{"compound": "Sr4CuAuBi2", "space_group": "P4/mmm", "system": "superlattice period 1 + 1", "method": "HSE", "mean atomic volume [Å³ per atom]": 31.8}
{"compound": "Ba2ZrNbO6", "space_group": "Pmma", "system": "superlattice period 2 + 2", "method": "MACE-MPA-0 (machine-learned potential)", "mean atomic volume [Å³ per atom]": 14.9}
{"compound": "UCo4Sn", "space_group": "F-43m", "method": "r²SCAN", "mean atomic volume [Å³ per atom]": 13.6}
{"compound": "V2Cu2AlIn", "space_group": "P4/nmm", "system": "superlattice period 2 + 2", "method": "r²SCAN", "mean atomic volume [Å³ per atom]": 14.3}
{"compound": "Mn6CoNi", "space_group": "P-6m2", "system": "superlattice period 1 + 1", "method": "GGA-PBEsol", "mean atomic volume [Å³ per atom]": 10.2}
{"compound": "Pd2Te", "space_group": "P6_3/mmc", "method": "r2SCAN+rVV10", "mean atomic volume [Å³ per atom]": 19.2}
{"compound": "Zn2SeS", "space_group": "P-4m2", "system": "superlattice period 1 + 1", "method": "Stillinger-Weber (force field)", "mean atomic volume [Å³ per atom]": 21.5}
{"compound": "Mo2Ag2CuAl3", "space_group": "P4mm", "method": "PET-MAD-S 1.6 (machine-learned potential)", "mean atomic volume [Å³ per atom]": 15.2}